low-cristobalite SiO2(101) (NH2 coverage: 4.9 nm⁻²), band of the Si-N stretch of NH2 bonded to Si (mixed with the motion of the slab's own bonds; 7 modes per cell) at the reacting site before the step N-H* + HfCl4 → N-HfCl3* + HCl, 1.6 nm² cell
functional: DFT-PBEsol
remark: not checked against measurements; one of several forms of this termination
infrared intensity (per cell, field normal to the surface): 300 km/mol